Simulation summary

NaSbS2, thin film exposing the (001) face, roughly 11 Å in thickness, outermost Na sites occupied by Li
functional: optB88-vdW
IP: 5.11 eV

Hf6SnC (R-3), (11-20) surface, 8.5 Å film
functional: GGA-PBEsol
DOS within ~0.2 eV of EF: 0.946 states/eV per atom